compound; symmetry; system; method; remark; result
cubic Fe₂SiTi; Fm3̄m, No. 225; Al(Si) defect; r²SCAN with HSE06 band edges; -; "ε(0/-) − Ev 0.00 eV; Ec − ε(0/-) 1.93 eV"
HfZrO4; Pc; Al on Hf's site next to Sc on Hf's site, an ordered alloy; HSE06; the host may rearrange around Al_Hf–Sc_Hf(0); "ε(0/2-) − Ev 1.59 eV; Ec − ε(0/2-) 3.99 eV"
tetragonal Cd₅OS₄; I4̄m2, No. 119; F(S) defect, Wyckoff position 4f (0, 0.5, 0.66); HSE06; -; "ε(+/0) − Ev 1.72 eV; Ec − ε(+/0) 0.02 eV"
orthorhombic B₅Lu₃O₁₂; Pmna, No. 53; Hᵢ defect; r²SCAN with HSE06 band edges; -; "ε(+/-) − Ev 5.02 eV; Ec − ε(+/-) 2.15 eV"
cubic Y2O3; Ia-3; Ca on Y's site next to a vacancy of Y; HSE06; "the host may rearrange around Ca_Y–v_Y(0); the host may rearrange around Ca_Y–v_Y(-1)"; "ε(0/-) − Ev 1.13 eV; Ec − ε(0/-) 4.53 eV"
titanite-type AlCaO₅Ta; -; v(O) defect, 8f site at (0.19, 0.44, 0.91); HSE06; -; "ε(2+/0) − Ev 4.17 eV; Ec − ε(2+/0) 1.37 eV; ε(0/-) − Ev 5.14 eV; Ec − ε(0/-) 0.41 eV"
chalcopyrite CdSb₂Si; -; O(Sb) defect; r²SCAN+rVV10 with HSE06 band edges; -; "ε(+/-) − Ev 0.28 eV; Ec − ε(+/-) 0.66 eV; ε(-/3-) − Ev 0.84 eV; Ec − ε(-/3-) 0.10 eV"
Mg2CdO3; P-3m1; interstitial H; DD-RSH-CAM; further charges may be stable; "ε(+/-) − Ev 4.84 eV; Ec − ε(+/-) 0.16 eV"